We ran hybrid DFT (HSE06) on the (001) surface of alpha-MgH2 (space group P42/mnm) (9.0 Å film) and found that its theoretical band gap is 4.5 eV.

When orthorhombic SnSiGe2O8 (space group Immm, No. 71) is calculated with rigid-ion Morse (force field), the shear modulus (Hill average) is 140.1 GPa, the Young's modulus (Hill average) is 355.9 GPa, the highest zone-centre vibration of the computed cell is 1001 cm⁻¹ and the energy of mixing from SnGeO4 and SiGeO4 in the Cmmm structure is 37.56 meV/atom.

When a Mn substitutional on Ti (Mn_Ti) in orthorhombic ZrTiH2 (space group Pmmm, No. 47) (1 in every 8 substituted) is calculated with PET-OMat-S (machine-learned potential), the substitution energy is 1.0 eV.

We ran DFT-PBEsol on a neutral N vacancy (site 1 of 2) in delta-MoN (space group P63mc) (32-atom cell) and found that its density of states within about 0.4 eV of the Fermi level is 0.412 states/eV per atom.

We ran HSE06@PBE on monoclinic silicon(IV) oxide (space group P21, No. 4) and found that its theoretical band gap is 7.4 eV. In experiments on SiO2 (α-quartz, P3121), the band gap is 8.9 eV.

We ran DFT-PBEsol on a neutral P vacancy in InAlPSb (space group Pmm2) (32-atom cell) and found that its mean outward shift of the defect site's first shell of neighbours is -0.314 Å and its largest shift of a host atom is 0.791 Å.

When tetragonal TiNbLi2 (space group P4/mmm, No. 123) is calculated with DFT-PBEsol, the density of states within about 0.4 eV of the Fermi level is 0.764 states/eV per atom and the highest zone-centre vibration of the computed cell is 476.0 cm⁻¹.

When InAl2Ga3N6 (space group Pm) is calculated with PET-MAD-S 1.6 (machine-learned potential), the energy of formation is -0.9 eV/atom.

When a neutral Mg vacancy in Mg3ZnO4 (space group Pm-3m) (32-atom cell, from the pure elements) is calculated with SevenNet-l3i5 (machine-learned potential), the defect formation energy is 7.0 eV.

We ran revPBE on InGaAlP3 (space group P3m1) and found that its hole mass (harmonic mean over directions) is 0.245 m_e.

When the (110) surface of Li2CuGe (space group F-43m) (8.5 Å film) is calculated with DFT-PBE, the theoretical band gap is 0.0 eV.

We ran DFT (r2SCAN) on the (001) facet of monoclinic CuAl4 (space group C2/m, No. 12) (11.9 Å thick film) (remark: doubtful: it includes the strain energy of another functional's geometry) and found that its surface energy is 1.1 J/m2.